Calculated properties

* Pt2CrW in Cmmm: PBEsol (remark: not the ground state) net spin moment 0.40 μ_B/atom
* AlB6As7 in R3: PET-OMat-S (machine-learned potential) (remark: without LO-TO splitting) highest Γ-point phonon frequency 655 1/cm
* SnCu2SbBi2 in Cm: PET-MAD-S 1.6 (machine-learned potential) polycrystalline shear modulus in the Voigt-Reuss-Hill approximation 17.12 GPa, Young's modulus E in the Hill approximation 46.91 GPa, isotropic Poisson ratio (VRH) 0.370, speed of sound (longitudinal, polycrystalline) 3.063 km/s, speed of sound (shear waves, polycrystal) 1.389 km/s, elastic-constant Debye temperature TD 160.5 K
* Zr4LiC2Bi in P-6m2: HSE06 density of states within about 0.2 eV of the Fermi energy 0.387 states/eV per atom
* Ni4ZrSb in F-43m, +2.4% biaxial strain in the (001) plane: PBEsol net spin moment 0.15 μ_B/atom
* NbS2 in P-6m2, at 4 GPa: rev-vdW-DF2 average volume per atom 19.0 Å³/atom
* Ta2TiYO8 in I-4: PBEsol ΔHf -3.06 eV/atom
* S in P-1, at 1 GPa: HSE12 absorption edge at α = 10 μm⁻¹ 3.795 eV, reflectance (589 nm) 18.17 %, refractive index at a wavelength of 589 nm 2.486, extinction coefficient k at 589 nm 0.000, refractive index at a wavelength of 193 nm 1.970, extinction coefficient k at 193 nm 1.428; vs expt.: S (Fddd) at ambient pressure: refractive index = 2.038 (native sulphur)
* Ti3Te2Se in R32, on the lattice of Zr3Te2Se: PBEsol average distance from each atom to its closest neighbor 2.819 Å, Ti-site bond length averaged over the 6 nearest neighbours 2.841 Å
* W2ZrHfC2N2 in C2/m: PBEsol theoretical Eg 0.00 eV
* CoNb2Sb in P21/m: optPBE-vdW density of states within about 0.2 eV of the Fermi energy 0.881 states/eV per atom, spin polarisation near the Fermi level 22.65 %, largest on-site spin moment 0.480 μ_B
* Co3Ru5 in Im-3m: PBEsol (remark: doubtful: the cell is unstable against strain in DFT) single-crystal elastic constant C11 142.7 GPa, single-crystal elastic constant C12 350.0 GPa, single-crystal elastic constant C44 185.7 GPa
* PdTa in P4/nmm, -2% uniaxial strain along [100]: WC theoretical Eg 0.00 eV
* GaNi3 in I4/mmm, -0.75% uniaxial strain along [110]: r²SCAN+rVV10+SOC Fermi velocity averaged over the Fermi surface 1.803 10⁵ m/s
* Y4SbTe3 in Cmmm: PBEsol ΔHf -1.36 eV/atom
* Hf5C4As in Immm: HISS density of states within about 0.2 eV of the Fermi energy 0.118 states/eV per atom
* Au2MgF12 in P-4m2, at 1.5 GPa: r²SCAN+D3(BJ) length of lattice vector a 5.851 Å, lattice constant c 6.261 Å, calculated density 5.007 g/cc, average distance from each atom to its closest neighbor 1.941 Å, minimum distance from F to its nearest neighbors 1.899 Å, maximum distance from F to its first-shell neighbors 1.929 Å
* AlNiCo8Nb2 in P3m1: SevenNet-0 (machine-learned potential) average volume per atom 12.2 Å³/atom
* FeTa4P in P4/mcc, -1.2% biaxial strain in the (001) plane: SevenNet-l3i5 (machine-learned potential) average volume per atom 15.8 Å³/atom
* ZnCd3S3Te in P3m1, +2% uniaxial strain along [11-20]: Stillinger-Weber (force field) total energy per atom referenced to zero strain 2.802 meV atom⁻¹, uniaxial stress σ (positive in tension) 1.719 GPa
* Fe2Sr3O4Br2 in I4/mmm: PET-OMat-S (machine-learned potential) average volume per atom 19.3 Å³/atom
* RuNa2Br6 in R-3: PBEsol+DMFT max. long-lived d moment (PM state) 1.763 μ_B, largest instantaneous d-electron local moment 2.156 μ_B
* Al5InAs3P3 in P3m1: HSE06 average volume per atom 22.5 Å³/atom
* SnPb2S3 in Immm, started as Imm2: r²SCAN bulk modulus 58 GPa